DFT results

According to r2SCAN, Pd1 Pt4 (110) (#71) has a work function of 5.60 eV.

According to r2SCAN+rVV10, Ru2 Y1 Zr1 (114) (#123) has a surface energy of 2.44 J/m².

According to a search for surface states (r2SCAN), Ge1 O4 Sr2 (#14) has a computed reach of empty surface states into the gap of 0.56 eV, a computed reach of filled surface states into the gap of 0.00 eV and a computed part of the gap that surface states fill of 0.56 eV.

According to r2SCAN+rVV10, LuTc2 Laves phase has a volume of 17.4 Å³ per atom.

At the HSE06 level, Cd11 Hg12 Ni1 O24 (#12) shows a computed band gap of 1.79 eV.

At the r2SCAN+rVV10 level, MnNiP (P-62m) shows an energy of formation of -0.65 eV per atom.

According to the study of a defect (r2SCAN, against HSE06's band edges), Zn at an interstitial site in alpha-ZrW2O8 has a defect's formation energy in mid-gap, under the growth that favours it of 0.26 eV and an interstitial's formation energy in mid-gap, from its element of -1.05 eV.

At the the study of doping limits (r2SCAN, against HSE06's band edges) level, MgBeSe2 (I-42d) shows a n-type doping limit below the conduction-band bottom of 0.41 eV, a p-type doping limit above the valence-band top of -0.08 eV and a higher doping limit of 0.41 eV.

According to r2SCAN+rVV10, In1 La2 Ni2 (#127) has an elongation of the equilibrium shape of 1, a flatness of the equilibrium shape of 1.034, a share of the equilibrium shape on its main form of face of 47 %, a mean surface energy of the equilibrium shape of 1.14 J/m², a formation energy of a 5 nm particle of -0.232 eV per atom and a sphericity of the equilibrium shape of 0.95.

According to PBEsol, the (001) surface of Hf2Nb2C3 (C2/m) has a surface energy of 2.54 J/m².

According to r2SCAN+rVV10, Se7 Sn2 Sr3 (#14) has a density of 4.93 g/cm³, an energy above competing phases of 39 meV/atom and a cohesive energy of 4.02 eV/atom.

According to r2SCAN, Al3 B8 Ga3 O24 Y2 (#1) has a volume of 9.3 Å³ per atom.